DFT results

Formula & Case & Method & Remark & Result \\
\hline
reaction Ru(C2H5)Cp(CO)2* → Ru(C2H4)Cp(CO)2* + H* on Ru(10-15) & - & harmonic transition-state theory on RPBE//rev-vdW-DF2 & - & log10 of the forward rate coefficient in s⁻¹ at 200 °C 0.7; log10 of the forward rate coefficient in s⁻¹ at 300 °C 2.8; log10 of the forward rate coefficient in s⁻¹ at 400 °C 4.2; lg(k_rev/s⁻¹) at 300 °C, site-normalised, unit coverages -8.4; log10 of the reaction probability per incident gas molecule at 300 °C -10.3 \\
reaction Mo(CH2CHCH2)Cp(CO)2* → Mo(CH2CHCH2)Cp(CO)* + CO* on Mo(110) precovered with 4.6 H per nm² & in-plane cell area 1.75 nm² & harmonic transition-state theory on rev-vdW-DF2 & this method missed its lab check on clean surfaces' barriers; a bond is so stretched that an adsorbate may be little more than its pieces; an adsorbed state may be short-lived; may be too fast, as any rise to the separated fragments isn't counted & log10 of the forward rate coefficient in s⁻¹ at 200 °C 8.5; log10 of the forward rate coefficient in s⁻¹ at 300 °C 9.2; log10 of the forward rate coefficient in s⁻¹ at 400 °C 9.7 \\